Computed values

the gas-phase dissociative electron attachment e⁻ + Cu(acac)(NCMe) → Cu(acac)⁻ + MeCN, NCMe: acetonitrile, acac: acetylacetonato by PBE0-D3(BJ)//ωB97X-D3(BJ) (remark: not checked against measurements) -> thermochemical threshold at 0 K 0.82 eV
gas-phase dissociative ionization e⁻ + GaEt2Cl → GaEt2⁺ + Cl + 2 e⁻ by PBE0-D3(BJ)//ωB97X-D3(BJ) (remark: not checked against measurements) -> thermochemical threshold at 0 K 10.42 eV
the gas-phase dissociative electron attachment e⁻ + MoO(OEt) → Mo(OEt)⁻ + O by B2GP-PLYP-D3(BJ)//ωB97X-D3(BJ) (remark: not checked against measurements) -> thermochemical threshold at 0 K 6.34 eV
gas-phase ion-pair formation e⁻ + AlMe2(SiCl3) → AlMe(SiCl3)⁺ + CH3⁻ + e⁻ by CCSD(T)//ωB97X-D3(BJ) (remark: not checked against measurements) -> thermochemical threshold at 0 K 10.09 eV
electron-attachment-induced fragmentation of vapor-phase TiCl3Br into TiCl3⁻ and neutral Br by B2GP-PLYP-D3(BJ)//ωB97X-D3(BJ) (remark: not checked against measurements) -> thermochemical threshold at 0 K 1.42 eV
dissociative ionization of gas-phase GaH(OH)2 by electron impact to give Ga(OH)2⁺ + H + 2e⁻ by PBE0-D3(BJ)//ωB97X-D3(BJ) (remark: not checked against measurements) -> thermochemical threshold at 0 K 11.03 eV
gas-phase reaction e + ZnF(NH2) → Zn(NH2) + F⁺ + 2e by B2GP-PLYP-D3(BJ)//ωB97X-D3(BJ) (remark: not checked against measurements) -> thermochemical threshold at 0 K 22.74 eV
gas-phase dissociative ionization e⁻ + AlCpMe2 → AlMe2 + Cp⁺ + 2 e⁻ by PBE0-D3(BJ)//ωB97X-D3(BJ) (remark: not checked against measurements) -> thermochemical threshold at 0 K 11.55 eV
gas-phase ion-pair formation e⁻ + NiPr2 → NiPr⁺ (rearranged) + iPr⁻ + e⁻, parent molecule: diisopropylaminyl radical by r2SCAN-D4//ωB97X-D3(BJ) (remark: not checked against measurements) -> thermochemical threshold at 0 K 9.58 eV
the gas-phase dissociative electron attachment e⁻ + SiCl2(NEtMe) → SiCl2 + NEtMe⁻ by CCSD(T)//ωB97X-D3(BJ) (remark: not checked against measurements) -> thermochemical threshold at 0 K 1.65 eV
gas-phase dissociative ionization e⁻ + TiCl3(NEtMe) → TiCl3 + NEtMe⁺ (rearranged) + 2 e⁻ by PBE0-D3(BJ)//ωB97X-D3(BJ) (remark: not checked against measurements) -> thermochemical threshold at 0 K 8.28 eV
polar dissociation of an isolated SiF2(OSiH3) molecule to SiF(OSiH3)⁺ and F⁻ by electron impact by PBE0-D3(BJ)//ωB97X-D3(BJ) (remark: not checked against measurements) -> thermochemical threshold at 0 K 10.70 eV
gas-phase reaction e + SiH2FBr → SiHFBr + H⁺ + 2e by r2SCAN-D4//ωB97X-D3(BJ) (remark: not checked against measurements) -> thermochemical threshold at 0 K 17.33 eV
the gas-phase dissociative ionization e⁻ + SnF4(OH2) → SnF3(OH2) + F⁺ + 2 e⁻ by r2SCAN-D4//ωB97X-D3(BJ) (remark: not checked against measurements) -> thermochemical threshold at 0 K 22.18 eV
polar dissociation of an isolated RhCl4 molecule to RhCl3⁺ and Cl⁻ by electron impact by ωB97M-V//ωB97X-D3(BJ) (remark: not checked against measurements; a ground state's spin is unsure) -> thermochemical threshold at 0 K 8.49 eV
gas-phase ion-pair formation e⁻ + GaMe(OiPr) → Ga(OiPr)⁺ + CH3⁻ + e⁻ by ωB97M-V//ωB97X-D3(BJ) (remark: not checked against measurements) -> thermochemical threshold at 0 K 9.64 eV
the gas-phase dissociative ionization e⁻ + ZrO2 → ZrO + O⁺ + 2 e⁻ by r2SCAN-D4//ωB97X-D3(BJ) (remark: not checked against measurements; a ground state's spin is unsure) -> thermochemical threshold at 0 K 20.31 eV
the gas-phase dissociative ionization e⁻ + Ni(CO)2(thf) → Ni(CO)2⁺ + THF + 2 e⁻, thf: tetrahydrofuran by ωB97M-V//ωB97X-D3(BJ) (remark: not checked against measurements; the double hybrid and the other functionals disagree) -> thermochemical threshold at 0 K 7.94 eV
gas-phase reaction e + NbCl5(PH3) → NbCl4(PH3) + Cl⁺ + 2e by B2GP-PLYP-D3(BJ)//ωB97X-D3(BJ) (remark: not checked against measurements) -> thermochemical threshold at 0 K 15.95 eV
the gas-phase dissociative electron attachment e⁻ + SiH3(vinyl) → SiH3⁻ + C2H3 by r2SCAN-D4//ωB97X-D3(BJ) (remark: not checked against measurements) -> thermochemical threshold at 0 K 2.48 eV
gas-phase ion-pair formation e⁻ + WF5(OEt) → WF5⁻ + OEt⁺ (rearranged) + e⁻ by ωB97M-V//ωB97X-D3(BJ) (remark: not checked against measurements) -> thermochemical threshold at 0 K 7.66 eV
gas-phase reaction e + SiClBrI → SiClI + Br⁺ + 2e by PBE0-D3(BJ)//ωB97X-D3(BJ) (remark: not checked against measurements) -> thermochemical threshold at 0 K 14.15 eV
gas-phase dissociative electron attachment e⁻ + AlMe(OMe)2 → Al(OMe)2⁻ + CH3 by ωB97M-V//ωB97X-D3(BJ) (remark: not checked against measurements) -> thermochemical threshold at 0 K 2.13 eV
reaction WOF4(AsH3)(g) + e⁻ → WOF3(AsH3)(g) + F⁻(g) by r2SCAN-D4//ωB97X-D3(BJ) (remark: not checked against measurements) -> thermochemical threshold at 0 K 2.12 eV
the gas-phase dissociative ionization e⁻ + MoH2F3 → MoHF3 + H⁺ + 2 e⁻ by r2SCAN-D4//ωB97X-D3(BJ) (remark: not checked against measurements) -> thermochemical threshold at 0 K 15.40 eV
gas-phase dissociative ionization e⁻ + InMe(NH2) → In(NH2) + CH3⁺ + 2 e⁻ by PBE0-D3(BJ)//ωB97X-D3(BJ) (remark: not checked against measurements) -> thermochemical threshold at 0 K 10.81 eV
gas-phase dissociative electron attachment e⁻ + Ta(O)Me2 → Ta(O)Me + CH3⁻ by PBE0-D3(BJ)//ωB97X-D3(BJ) (remark: not checked against measurements) -> thermochemical threshold at 0 K 3.43 eV
gas-phase reaction e + SiClBr2I → SiClBr2 + I⁺ + 2e by ωB97M-V//ωB97X-D3(BJ) (remark: not checked against measurements) -> thermochemical threshold at 0 K 13.30 eV
the gas-phase dissociative electron attachment e⁻ + SiH2(AsH3) → SiH(AsH3) + H⁻ by CCSD(T)//ωB97X-D3(BJ) (remark: not checked against measurements) -> thermochemical threshold at 0 K 2.49 eV
gas-phase dissociative ionization e⁻ + TeMeBr → TeBr⁺ + CH3 + 2 e⁻ by ωB97M-V//ωB97X-D3(BJ) (remark: not checked against measurements) -> thermochemical threshold at 0 K 10.90 eV
the gas-phase dissociative ionization e⁻ + AlH2(SiH3) → AlH2⁺ + SiH3 + 2 e⁻ by CCSD(T)//ωB97X-D3(BJ) (remark: not checked against measurements) -> thermochemical threshold at 0 K 10.07 eV
gas-phase dissociative ionization e⁻ + Mn(EtCp) → Mn⁺ + EtCp + 2 e⁻ by r2SCAN-D4//ωB97X-D3(BJ) (remark: not checked against measurements) -> thermochemical threshold at 0 K 9.72 eV